Simulation summary

Ca$_4$Ta$_2$O$_9$ (space group P2$_1$/c, #14); HSE06 hybrid DFT; high-frequency dielectric constant: 3.76; lowest zone-center optical phonon frequency: 66 1/cm; highest Γ-point phonon frequency including LO–TO splitting: 829 1/cm